First-principles data

Sn$_{2}$TiS$_{3}$Se$_{3}$ [No. 156]; LDA; lowest optical phonon at the zone centre (negative if imaginary): 22.61 cm⁻¹
KLa$_{2}$NbO$_{6}$ [No. 12], +2% biaxial strain parallel to (001), zero out-of-plane strain; PBEsol; lowest optical phonon at the zone centre (negative if imaginary): 81.73 cm⁻¹